Q: What does r2SCAN on HSE06 geometries give for the Be–C complex (Be_Al–C_N) in 2H-AlN (charge -1, spin 1/2, about C3v symmetry, nucleus: Al with 4 N at 1.89 to 1.90 Å, 4.79 Å from the atom with the most spin, mean of 3 alike) (remark: the isotropic part lacks core polarization)?
A: The isotropic ²⁷Al HFCC is 8.85 MHz and the b(²⁷Al) = (A_∥ − A_iso)/2 is 1.12 MHz.

Task: estimate the HSE06 result for the W interstitial in alpha-Al2O3 (charge +2, spin 1, about S6 symmetry, nucleus: Al with 6 O at 1.78 to 2.18 Å, 2.31 Å from the atom with the most spin, mean of 2 alike) (remark: the isotropic part lacks core polarization).
Answer: isotropic ²⁷Al HFCC -22.1 MHz and b(²⁷Al) = (A_∥ − A_iso)/2 0.43 MHz